Within r²SCAN+SOC, neutral Ir on the In site in IrZnIn2 (P63/mmc) (cell size N_atoms = 32) is found to have a density of states within about 0.4 eV of the Fermi level of 0.331 states/eV per atom. Within HSE06 hybrid DFT, a neutral Mg vacancy (13-fold site) in Mg2Ga (P31m) (54-atom cell) is found to have a density of states within about 0.4 eV of the Fermi level of 0.304 states/eV per atom. FeCoSi (Pnma) was studied in DFT (PBEsol), where its density of states within about 0.4 eV of the Fermi level equals 1.123 states/eV per atom, its spin polarisation near the Fermi level equals -29.26 % and its largest spin moment on one atom equals 1.510 μB. A neutral vacancy on the Al sublattice (next to 1 N) in GaAl2N2As (P1) (cell size N_atoms = 24) was studied in DFT (PBEsol), where its density of states within about 0.4 eV of the Fermi level equals 0.175 states/eV per atom. Within HISS, a neutral vacancy on the Mg sublattice (next to 5 Au and 8 Mg) in Mg3ZrAu2 (Pmc21) (cell size N_atoms = 24) is found to have a density of states within about 0.4 eV of the Fermi level of 0.414 states/eV per atom. Neutral Y on the Rh site in Y2RhSi2 (C2/m) (cell size N_atoms = 30) was studied in r2SCAN meta-GGA, where its density of states within about 0.4 eV of the Fermi level equals 0.587 states/eV per atom. Neutral In on the Sc site in Sc2IrInO8 (Cmmm) (cell size N_atoms = 24) was studied in MS-PBEl, where its density of states within about 0.4 eV of the Fermi level equals 0.434 states/eV per atom. Within HSE06 hybrid DFT, a neutral interstitial H atom in CaAu2Ge2 (I4/mmm) (cell size N_atoms = 25) is found to have a density of states within about 0.4 eV of the Fermi level of 0.256 states/eV per atom. VPd3 (P63/mmc) was studied in HSE06 hybrid DFT (remark: doubtful: the run may have ended in a false, metastable or unconverged electronic or spin state), where its density of states within about 0.4 eV of the Fermi level equals 0.560 states/eV per atom, its spin polarisation near the Fermi level equals 53.50 % and its largest spin moment on one atom equals 2.153 μB. Sc3ZrGa12 (P4/mmm) was studied in BEEF-vdW, where its density of states within about 0.4 eV of the Fermi level equals 0.369 states/eV per atom. TaMo10 (C2/m) was studied in v2-sregTM, where its density of states within about 0.4 eV of the Fermi level equals 0.587 states/eV per atom. Within HSE12s, Sb incorporated on the Sn sublattice in Rh3BSn (I4/mcm) (1/6 substitution) is found to have a density of states within about 0.4 eV of the Fermi level of 0.300 states/eV per atom. Within rVV10, Ge incorporated on the S sublattice in 1T-niobium disulfide (1/18 substitution) is found to have a density of states within about 0.4 eV of the Fermi level of 0.544 states/eV per atom. IrNiCuAg4 (Cm) was studied in vdW-DF-C09, where its density of states within about 0.4 eV of the Fermi level equals 0.789 states/eV per atom. Within r2SCAN meta-GGA, Li incorporated on the Ta sublattice (6-fold site) in ε-tantalum nitride (P-62m) (1/18 substitution) is found to have a density of states within about 0.4 eV of the Fermi level of 0.163 states/eV per atom. Within r²SCAN+rVV10, Pt incorporated on the Pd sublattice (next to 2 Au and 10 Pd) in Pd7Au (Fm-3m) (1/28 substitution) is found to have a density of states within about 0.4 eV of the Fermi level of 1.452 states/eV per atom.